Calculated properties

## LuSi2NbO8 (I-4, #82), neutral silicon-site vacancy (V(Si)) (site 1 of 2), relative to the pure elements, supercell of 60 atoms
DFT (PBEsol) results
ΔEf: 12.79 eV

## AgCu4 (P4/mmm), (101) surface, 10.6 Å film
HSE06 hybrid DFT results
calculated band gap: 0.00 eV

## Al3RuZr3Ge2 (P31m, #157), indium dopant on a germanium site (In(Ge)), substitution level 1/6
r2SCAN meta-GGA results
unit-cell parameter a: 6.711 angstrom
unit cell dimension c: 4.077 angstrom
⟨d⟩ from the doped site to its 9 NNs: 2.856 angstrom
relative variation of the volume per atom: 1.934 %

## SnPd8Pt2 (P-1, #2)
HSE03 results
near-Fermi-level density of states (DOS, window half-width ≈ 0.4 eV): 0.892 states/eV per atom

## GaNiFeMn(110) surface (F-43m, #216), 4.0 Å thick layer
PBEsol+SOC results
surface energy: 2.22 J m⁻²

## ordered Hg0.25Zn0.75Te (Pmn21, #31), bismuth dopant on a tellurium site (Bi(Te)) (site 1 of 3), substitution level 1/16
r2SCAN meta-GGA results
substitution energy E_sub: 1.88 eV

## Ga9In2Mg (P4/mmm, #123)
DFT (PBEsol) results
unit-cell parameter a: 4.101 angstrom
unit cell dimension c: 13.64 angstrom

## BaYBi (I4/mmm)
r2SCAN meta-GGA results
calculated band gap: 0.00 eV

## AlFrPo2(001) surface (C2/c, #15), 12.3 Å thick layer
r2SCAN meta-GGA results
conduction band minimum below the vacuum level: 2.76 eV

## Al2Sr3O6(101) surface (I4/mmm, #139), 11.0 Å thick layer
r2SCAN meta-GGA results
ionisation energy: 4.59 eV

## Ir8Nb(110) surface (I4/mmm, #139), 11.6 Å thick layer
DFT-LDA results
near-Fermi-level density of states (DOS, window half-width ≈ 0.2 eV): 1.139 states/eV per atom

## Ba4PI5 (P-1, #2), chlorine dopant on an iodine site (Cl(I)) (site 3 of 3), substitution level 1/15
MACE-MPA-0 (machine-learned potential) results
substitution energy E_sub: -1.06 eV

## Mo6Nb2CN7 (P3m1, #156)
DFT (PBEsol) results
near-Fermi-level density of states (DOS, window half-width ≈ 0.4 eV): 0.325 states/eV per atom

## ordered In0.8Ga0.2As0.8Sb0.2(010) surface (Cm, #8), 8.6 Å thick layer
HISS results
calculated minimum direct band gap: 1.727 eV

## ZnTe (P42/mnm)
vdW-DF2 results
remark: doubtful: it includes the strain energy of another functional's geometry
E_f: -0.42 eV/atom
expt.: ZnTe (F-43m): formation enthalpy -119.3 kJ/mol, or -0.6182 eV/atom (298 K)

## Co4IrNb (F-43m, #216)
DFT (PBEsol) results
near-Fermi-level density of states (DOS, window half-width ≈ 0.4 eV): 1.350 states/eV per atom
spin polarization P close to the Fermi level: -47.00 %
largest local spin magnetic moment μ_spin: 1.365 μB

## ZrScMg(100) surface (I4mm, #107), 8.0 Å thick layer
PET-OMat-S (machine-learned potential) results
surface energy: 1.29 J m⁻²

## Al2Te3 (Cc, #9)
DFT-LDA results
calculated largest spacing between adjacent energy levels near the Fermi level: 1.484 eV
calculated highest occupied to lowest unoccupied eigenvalue gap: 1.484 eV
expt.: Al2Te3 (phase not stated): band gap 2.5 eV

## RhAl4Ge (I41/amd), (110) surface, 8.4 Å film
DFT-LDA results
remark: doubtful: it includes the strain energy of another functional's geometry
surface energy: 1.37 J m⁻²

## Cr3Ti2TaP3 (Amm2, #38)
PBEsol+DMFT results
max. long-lived d moment (PM state): 0.142 μB
largest instantaneous d-shell magnetic moment: 1.876 μB
quasiparticle mass enhancement factor m*/mb: 1.187

## SrPtSb2 (Cmcm)
r2SCAN meta-GGA results
average volume per atom: 27.0 Å^3/atom

## LiNbO3-type ZnTiO3 (R3c), W substituting for Zn, 1 in 8
N12 results
calculated largest spacing between adjacent energy levels near the Fermi level: 2.071 eV
calculated highest occupied to lowest unoccupied eigenvalue gap: 0.220 eV
expt.: undoped ZnTiO3 (R-3): band gap 3.06 eV

## TiCu2 (P63/mmc), Zn substituting for Cu (site 1 of 2), 1 in 24
r2SCAN+D3(BJ) results
remark: doubtful: it includes the strain energy of another functional's geometry
substitution energy E_sub: -0.34 eV

## Sc5SbBi4 (Immm, #71), neutral bismuth self-interstitial (Bi(i)), relative to the pure elements, supercell of 30 atoms
DFT (PBEsol) results
ΔEf: 3.58 eV

## CoAuIn3 (P3m1), (11-20) surface, 9.0 Å film
optB88-vdW results
work function Φ: 4.37 eV

## beta-SrCN2(10-10) surface (R-3m, #166), 5.7 Å thick layer
r2SCAN+SOC results
conduction band minimum below the vacuum level: 2.57 eV

## CuNi(001) surface (C2/m, #12), 17.0 Å thick layer
DFT (PBEsol) results
remark: doubtful
magnetization M: 0.10 Bohr magnetons per atom

## ordered LaNiGe0.5Si0.5 (P-6m2, #187)
MACE-MPA-0 (machine-learned potential) results
average volume per atom: 21.2 Å^3/atom

## Zr8C3N4 (C2/m, #12), neutral nitrogen self-interstitial (N(i)), relative to the pure elements, supercell of 30 atoms
r2SCAN meta-GGA results
ΔEf: -3.75 eV

## Sn2TiS2Se4 (Cm, #8), bismuth dopant on a selenium site (Bi(Se)) (site 1 of 4), substitution level 1/12
HSE06+D3(BJ) results
remark: doubtful: it includes the strain energy of another functional's geometry
substitution energy E_sub: 1.34 eV

## Cu2Hf (I4/mmm, #139)
r2SCAN meta-GGA results
unit-cell parameter a: 3.257 angstrom
unit cell dimension c: 8.362 angstrom

## ordered CdSe0.2Te0.8(100) surface (I-4m2, #119), 4.5 Å thick layer
HSE03 results
conduction band minimum below the vacuum level: 3.42 eV